{"compound": "ZnMgTe₂", "space_group": "P4̄m2", "method": "DFT-HSE06", "magnetic moment [μB per atom]": 0.00}